First-principles data

Calculations on aqueous [Ce(HPO4)(H2PO4)(H2O)4] (distorted pentagonal bipyramidal, doublet, ligand bound by 3 phosphoryl O, protonated at phosphoryl O ×3; ligand, in any protonation state: phosphate) with ωB97M-V/SMD//B3LYP-D4 with no outer waters yield a partial charge on Ce from IAO population analysis of 1.51 e, a H₂PO₄ ligand charge (IAO) of -0.87 e, a HPO₄ ligand charge (IAO) of -1.29 e, an IAO group charge averaged over the water ligands of 0.16 e, a q_IAO(most positive H) of 0.432 e and an electron spin population at the cerium centre of 1.01.